Calculated properties

Within PBE0-D3(BJ) on r2SCAN+rVV10 geometries, the reaction Si-H + NH3 → Si-NH2 + H2 of one molecule with one Si-H bond in hydrogenated amorphous silicon carbonitride (SiCN:H) with 39% H (modelled as Si36N22C28H54) (at one 1.49 Å bond picked as typical, with the attacked Si bonded to 2 H and 2 C, and the leaving H to 1 Si) (remark: the glass is a bond-switching model) is found to have a calculated electronic gap of the cell at k = 0 before the gas molecule enters of 5.46 eV, a calculated band gap Eg of the simulation cell (Γ point, pre-reactive complex) of 5.44 eV, a calculated Γ-point band gap of the cell at the transition state of 5.19 eV and a calculated band gap Eg of the simulation cell (Γ point, product) of 5.46 eV.
La/Mo co-substituted Pca2₁ ZrO2 (La on 6.25% of cation sites, Mo on 3.12% of cation sites) (stress-free, Zr29La2MoO64 SQS supercell, one configuration) was studied in r2SCAN+rVV10, where its cell volume per cation equals 34.65 Å^3 and its mean polar off-site displacement of the anion sublattice from fluorite equals 0.274 angstrom.
Within DD-r2SCAN, interstitial Ag in α-quartz SiO2 (space group P3221) (in its lowest form at each charge) (remark: a doubtful state; not checked against measurements) is found to have a min eig(Pij), elastic dipole tensor, q = -1, EF − E_VBM = 0 (positive for expansion) of 6.6 eV, a middle principal elastic dipole moment at charge -1, Fermi level at VBM (sign convention: positive expands the crystal) of 8.3 eV and a P_max(q = -1, EF = E_VBM), largest eigenvalue of the elastic dipole tensor (positive = expansion) of 17.3 eV.
Within ωB97M(2)//PBE0-D3(BJ), the gas-phase reaction InF3(NH2Me) → InF3 + MeNH2 (remark: this method missed its lab check) is found to have a BDE_298 of 152.9 kJ mol⁻¹.
Within transition-state theory on r2SCAN-D4//PBE0-D3(BJ), the gas-phase reaction Sn(iBu)4 → SnH(iBu)3 + Me2C=CH2 (remark: not checked against measurements) is found to have a log10[k∞(200 °C)/s⁻¹] of -16.6, a log10[k∞(300 °C)/s⁻¹] of -11.3 and a log10[k∞(400 °C)/s⁻¹] of -7.6.
the gas-phase dissociation FCO⁻ (much stretched) → CF + O⁻ was studied in ωB97M-V//ωB97X-D3(BJ) (remark: not checked against measurements), where its dissociation energy (T = 0 K) equals 7.77 eV.
the elementary step SiI* + H* → HI* + Si* on NiSi(111) with mixed Ni/Si termination was studied in harmonic transition-state theory on RPBE//rev-vdW-DF2, where its log10 of the site-normalized forward rate constant in s⁻¹ at unit coverages, 200 °C equals -4.5, its log10 of the site-normalized forward rate constant in s⁻¹ at unit coverages, 300 °C equals -1.4, its log10 of the site-normalized forward rate constant in s⁻¹ at unit coverages, 400 °C equals 0.7 and its log10 kb (s⁻¹ per site, unit coverages) at 300 °C equals 11.2.
Within PBEsol + dilute-defect thermodynamics, RhAl (space group Pm-3m) (0.2 at.% excess Al) (remark: the same calculation in r2SCAN missed its lab check on diffusion in compounds) is found to have an effective activation energy for Al vacancy-mediated diffusion at 300 °C (formation + migration) of 4.00 eV, an effective activation energy for Rh vacancy-mediated diffusion at 300 °C (formation + migration) of 3.52 eV, a total effective activation energy Q for diffusion by the Al antisite/vacancy defect pair at 300 °C, sum of formation and migration terms of 4.62 eV, a total effective activation energy Q for diffusion by the Rh antisite/vacancy defect pair at 300 °C, sum of formation and migration terms of 8.22 eV, an effective activation energy for divacancy-mediated diffusion at 300 °C (formation + migration) of 4.00 eV and an effective activation energy for diffusion via the Rh interstitial at 300 °C (formation + migration) of 8.52 eV.
Within PBE0-D3(BJ)//ωB97X-D3(BJ), the ligand redistribution SiH(CH3)3(g) + SiH2Cl2(g) → SiCl(CH3)3(g) + SiH3Cl(g) (remark: not checked against measurements) is found to have a ΔHr(T = 298 K) of -20.7 kJ mol⁻¹.
Within r2SCAN, a free-standing 1.77 nm thick (001) film of NbAs (space group I41md) (12 atomic layers, unlike faces with the top one Nb-terminated, with 8.3 H atoms/nm² adsorbed in an ordered layer on the top face) (remark: this method missed its lab check on elements' work functions; magnetic here, unlike the bulk, perhaps spuriously) is found to have an electron work function W, mean of the top and bottom sides of 5.21 eV.
Within PBEsol, a (110) superlattice of rutile TiO2 and SiO2 (3 and 1 cation planes in turn, stress-free, space group Pmma) (remark: not checked against measurements; functionals give different space groups) is found to have a lowest non-acoustic phonon frequency at the gamma point (48-atom cell, LO-TO splitting omitted) of 27 cm^-1 and a highest long-wavelength optical phonon frequency (48-atom cell, no longitudinal-transverse splitting) of 840 cm^-1.
Within DD-PBE0 on HSE06 geometries, interstitial N in InGaZnO4 (space group P2/m) (Ga and Zn ordered in rows, charge +2, spin 1/2, about Cs symmetry, nucleus: O with 1 N at 1.33 Å, 1 Ga at 2.09 Å and 2 In at 2.37 to 2.39 Å, 1.33 Å from the atom with the most spin) is found to have an a_iso(¹⁷O) of -19.3 MHz, a ¹⁷O anisotropic HFCC A_aniso (A∥ = A_iso + 2A_aniso) of -31.4 MHz, a CQ(¹⁷O) of -11.0 MHz and a net spin within the atom's Voronoi cell of 0.164 electrons.
Within HSE06 + transition-state theory with r2SCAN prefactors, H interstitial in amorphous In-Ga-O (In:Ga = 1:2) (independent structural model 4 with 180 atoms) (remark: a learned potential made the glass; the activation energy is too high, to judge by measurements) is found to have a diffusion activation energy of the defect (charge state +1, 100–400 °C) of 1.50 eV and an Arrhenius pre-exponential of the diffusivity as log10(D0 in cm²/s), q = +1, T = 100–400 °C of -1.8.
Within RPBE on r2SCAN geometries, Al solute in hexagonal ZrB2 (space group P6/mmm, hexagonal) (chemical-potential range limited by precipitation of the pure elements or by vacancies forming spontaneously, without other compounds as competing phases) (remark: the same calculation in r2SCAN missed its lab check; may not be converged with the cell's size; this route is in doubt) is found to have a Q (V_Zr mechanism, equilibrium, Zr-rich, from the most stable site) of 11.33 eV and an activation energy for Zr-vacancy-mediated diffusion at equilibrium under B-rich conditions, referenced to the most stable site of 6.76 eV.
an unsupported (110) nanosheet comprising 8 cationic layers of m-HfO2 (P21/c) (peroxo groups on both surfaces from 3 additional O per 38 Å² on each) was studied in r2SCAN+rVV10 (remark: not checked against measurements), where its interlayer spacing between cation layers 1 and 2 (numbered from the surface, averaged over both faces) equals 1.364 angstrom, its interlayer spacing between cation layers 2 and 3 (numbered from the surface, averaged over both faces) equals 2.167 angstrom, its interlayer spacing between cation layers 3 and 4 (numbered from the surface, averaged over both faces) equals 1.490 angstrom and its interlayer spacing between cation layers 4 and 5 (numbered from the surface, averaged over both faces) equals 2.115 angstrom.
Off-center substitutional O at the Si site in cubic Mo3Si (space group Pm-3n, cubic) was studied in LAK + defect scattering theory (remark: not checked against measurements), where its dρ_0/dc (c → 0) equals 16.7 μΩ cm per at.%.
O_i point defect near the interface of a-HfO2 on a-In3GaZn2O8 (1.0 Å into the amorphous HfO2 from interface 1, bonded to 1 In + 2 O at charge +2, bonded to 1 Hf + 1 In + 1 Zn at charge -2) was studied in TASK (remark: one site in one model; shallow levels aren't counted), where its thermodynamically stable charge state with EF at the valence band maximum of amorphous In3GaZn2O8 equals 1 e and its equilibrium defect charge in the n-type limit, EF = EC of amorphous In3GaZn2O8 equals -2 e.
Within transition-state theory on r2SCAN+rVV10, the reaction RuO4 → RuO4 (which only trades O with the surface, and is left with no bond to it) on a-WO3 surface (4.1 OH nm⁻²) representing the native oxide of tungsten (1.46 nm² surface unit cell, gas-phase pressure of 10 Pa) (remark: this method missed its lab check on sticking probabilities; one patch of a glass that a learned potential made; the saddle covers only part of the step; the saddle may be that of another motion) is found to have an activation energy of the reaction from the adsorbed state, from the local Arrhenius slope at 250 °C of 1.16 eV, a log10 of the prefactor of the reaction from the adsorbed state in s⁻¹ at 250 °C of 11.6, a log k (base 10, k in s⁻¹) for the surface reaction from the adsorbed state at 250 °C of 0.4 and a lg(rf / s⁻¹) per site, reverse reaction excluded, T = 250 °C of -5.5.
an unsupported (001) nanosheet comprising 2 cationic layers of m-Hf0.5Zr0.5O2 (P21/c) (alternating Hf/Zr atomic layers, clean surfaces) was studied in HSE06 on r2SCAN+rVV10 geometries (remark: not checked against measurements; it may have no barrier to the lower form; only metastable), where its surface energy γ (mean of both faces) equals 1.77 J m⁻², its energy difference E − Em (m: bulk monoclinic P21/c phase) equals 1468.8 meV per cation and its absolute difference in E_vac between the top and bottom surfaces equals 0.09 eV.
the reaction Al(CH3CH(CH2)CH3)(Cp)* → Al(Cp)* + CH3CH(CH2)CH3* on Al-terminated RuAl(100) was studied in r2SCAN+rVV10//rev-vdW-DF2 (remark: the same calculation in rev-vdW-DF2 missed its lab check; the saddle has no imaginary mode on a rigid slab), where its activation energy from the adsorbed reactant equals 0.76 eV.
Within r2SCAN+rVV10, TiO2 (anatase, 16 f.u.) with 4 of the O sites occupied by F and 1 of the Ti sites vacant (stress-free, lowest-energy arrangement identified) (remark: this method missed its lab check; these methods wrongly put other TiO2 phases below rutile) is found to have a ΔE_tot w.r.t. the rutile-type phase of 14.5 meV per formula unit.
An O atom (of a hydroxyl; neighbours In at 2.20 Å (which has 5 O), In at 2.23 Å (6 O), In at 2.25 Å (6 O); H at 1.012 Å; 1.01 Å from the defect) at an O vacancy holding two H (charge +2; as one H on metal and a hydroxyl; the missing O was bonded to 4 In; nearest metals In at 2.1 Å, In at 2.2 Å, In at 2.3 Å, In at 2.6 Å and In at 3.6 Å) in amorphous ternary oxide containing indium and gallium in a mole ratio of 2 to 1 was studied in r2SCAN ΔSCF (remark: a learned potential made the glass; without the cell's charged background, about 0.2 eV higher per unit of positive charge), where its core-electron binding energy shift ΔCEBE of O 1s from the O mean in the defect-free film equals 1.40 eV.
the gas-phase dissociative electron attachment e⁻ + SeH(OtBu) → Se(OtBu) + H⁻ was studied in B2GP-PLYP-D3(BJ)//ωB97X-D3(BJ) (remark: not checked against measurements), where its thermochemical reaction threshold ΔE(0 K) equals 2.31 eV.
ZrO2 + 12.5 at.% Ce (cation basis), orthorhombic Pbca, antipolar (stress-free, Zr28Ce4O64 SQS supercell, one configuration) was studied in HSE06 on r2SCAN+rVV10 geometries (remark: not checked against measurements), where its calculated Eg (counting any defect levels) equals 3.98 eV.